Crystal & Space group & System & Functional & Result & measured \\
\hline
U-Cu-Au-Sn compound U$_2$CuAuSn$_2$ & P$\bar{6}$m2 & m/n superlattice, m = 1, n = 1 & MACE-MPA-0 (machine-learned potential) & polycrystalline shear modulus in the Voigt-Reuss-Hill approximation 30.30 GPa; isotropic Young's modulus in the Voigt–Reuss–Hill (VRH) scheme 82.19 GPa; ω$_{max}$(Γ) of the simulation cell 130.0 cm-1; VRH Poisson's ratio 0.356; isotropic aggregate V$_P$ 3.274 km/s; transverse sound velocity v$_t$ of the polycrystalline aggregate 1.547 km/s & - \\
lead cadmium tin selenide (Pb$_2$CdSnSe$_4$) & P2/m & - & MACE-MPA-0 (machine-learned potential) & polycrystalline shear modulus in the Voigt-Reuss-Hill approximation 18.84 GPa; isotropic Young's modulus in the Voigt–Reuss–Hill (VRH) scheme 49.78 GPa; VRH Poisson's ratio 0.321; isotropic aggregate V$_P$ 3.153 km/s; transverse sound velocity v$_t$ of the polycrystalline aggregate 1.619 km/s; Θ$_D$ (elastic) 178.3 K & - \\
Ni$_2$PtCuCo$_2$Si$_6$ & Pc & m/n superlattice, m = 2, n = 2 & PET-OMat-S (machine-learned potential) & polycrystalline shear modulus in the Voigt-Reuss-Hill approximation 31.03 GPa; isotropic Young's modulus in the Voigt–Reuss–Hill (VRH) scheme 87.39 GPa; VRH Poisson's ratio 0.408; isotropic aggregate V$_P$ 5.431 km/s; transverse sound velocity v$_t$ of the polycrystalline aggregate 2.140 km/s; Θ$_D$ (elastic) 303.0 K & - \\
vanadium tin oxide (VSnO$_4$) & P$\bar{4}$2$_1$m & m/n superlattice, m = 2, n = 2 & MACE-MPA-0 (machine-learned potential) & polycrystalline shear modulus in the Voigt-Reuss-Hill approximation 87.19 GPa; isotropic Young's modulus in the Voigt–Reuss–Hill (VRH) scheme 228.5 GPa; VRH Poisson's ratio 0.311; isotropic aggregate V$_P$ 7.479 km/s; transverse sound velocity v$_t$ of the polycrystalline aggregate 3.920 km/s; Θ$_D$ (elastic) 580.1 K & - \\
Ga$_3$In$_3$As$_2$Sb$_4$ & C222 & m/n superlattice, m = 1, n = 1 & MACE-MPA-0 (machine-learned potential) & polycrystalline shear modulus in the Voigt-Reuss-Hill approximation 17.03 GPa; isotropic Young's modulus in the Voigt–Reuss–Hill (VRH) scheme 45.83 GPa; VRH Poisson's ratio 0.345; isotropic aggregate V$_P$ 3.277 km/s; transverse sound velocity v$_t$ of the polycrystalline aggregate 1.592 km/s; Θ$_D$ (elastic) 183.3 K & - \\
Ti-Co compound Ti$_4$Co & I4/m & - & MACE-MPA-0 (machine-learned potential) & polycrystalline shear modulus in the Voigt-Reuss-Hill approximation 28.63 GPa; isotropic Young's modulus in the Voigt–Reuss–Hill (VRH) scheme 79.66 GPa; elastic stiffness coefficient c$_{11}$ 172.4 GPa; elastic stiffness coefficient c$_{12}$ 92.72 GPa; elastic stiffness coefficient c$_{13}$ 90.26 GPa; elastic stiffness coefficient c$_{33}$ 207.7 GPa & - \\
Co-Cu compound Co$_2$Cu & I4/mmm & - & EAM (force field) & polycrystalline shear modulus in the Voigt-Reuss-Hill approximation 61.56 GPa; isotropic Young's modulus in the Voigt–Reuss–Hill (VRH) scheme 162.9 GPa; elastic stiffness coefficient c$_{11}$ 266.5 GPa; elastic stiffness coefficient c$_{12}$ 66.96 GPa; elastic stiffness coefficient c$_{13}$ 130.7 GPa; elastic stiffness coefficient c$_{33}$ 195.8 GPa & - \\
strontium lithium copper oxide (SrLiCuO$_2$) & Imma & m/n superlattice, m = 1, n = 1 & MACE-MPA-0 (machine-learned potential) & polycrystalline shear modulus in the Voigt-Reuss-Hill approximation 32.05 GPa; isotropic Young's modulus in the Voigt–Reuss–Hill (VRH) scheme 84.05 GPa; ω$_{max}$(Γ) of the simulation cell 700.5 cm-1; VRH Poisson's ratio 0.311; isotropic aggregate V$_P$ 5.183 km/s; transverse sound velocity v$_t$ of the polycrystalline aggregate 2.712 km/s & - \\
Ta-Nb-In compound TaNb$_2$In & P2/c & m/n superlattice, m = 2, n = 2 & SevenNet-l3i5 (machine-learned potential) & polycrystalline shear modulus in the Voigt-Reuss-Hill approximation 36.78 GPa; isotropic Young's modulus in the Voigt–Reuss–Hill (VRH) scheme 101.6 GPa; VRH Poisson's ratio 0.381; isotropic aggregate V$_P$ 4.356 km/s; transverse sound velocity v$_t$ of the polycrystalline aggregate 1.908 km/s; Θ$_D$ (elastic) 237.1 K & - \\
zinc-blende CdSe & F-43m & - & vdW-DF3-opt2 & polycrystalline shear modulus in the Voigt-Reuss-Hill approximation 13.99 GPa; isotropic Young's modulus in the Voigt–Reuss–Hill (VRH) scheme 38.31 GPa; elastic stiffness coefficient c$_{11}$ 59.01 GPa; elastic stiffness coefficient c$_{12}$ 43.36 GPa; elastic stiffness coefficient c$_{44}$ 20.64 GPa; VRH Poisson's ratio 0.369 & CdSe (F-43m): Young's modulus = 53 GPa (film, on GaSb (211)B substrate, nanoindentation); CdSe (P63mc): shear modulus = 15 GPa (polycrystal, 298 K), Poisson's ratio = 0.37 \\
ScAgCuGa & F-43m & - & PET-MAD-S 1.6 (machine-learned potential) & polycrystalline shear modulus in the Voigt-Reuss-Hill approximation 31.63 GPa; isotropic Young's modulus in the Voigt–Reuss–Hill (VRH) scheme 85.64 GPa; elastic stiffness coefficient c$_{11}$ 119.5 GPa; elastic stiffness coefficient c$_{12}$ 86.71 GPa; elastic stiffness coefficient c$_{44}$ 49.06 GPa; ω$_{max}$(Γ) of the simulation cell 233.2 cm-1 & - \\
potassium aluminum indium antimonide (K$_2$AlInSb$_2$) & Cm & m/n superlattice, m = 1, n = 1 & PET-OMAD-S (machine-learned potential) & polycrystalline shear modulus in the Voigt-Reuss-Hill approximation 8.37 GPa; isotropic Young's modulus in the Voigt–Reuss–Hill (VRH) scheme 22.33 GPa; ω$_{max}$(Γ) of the simulation cell 259.5 cm-1; VRH Poisson's ratio 0.334; isotropic aggregate V$_P$ 2.971 km/s; transverse sound velocity v$_t$ of the polycrystalline aggregate 1.482 km/s & - \\